formula & space group & functional & net spin moment [μ_B/atom] \\
\hline
CoCrO$_3$ & R3c & r2SCAN+U & 0.60 \\
CoMnSi$_2$N$_4$ & Pc & r2SCAN meta-GGA & 0.25 \\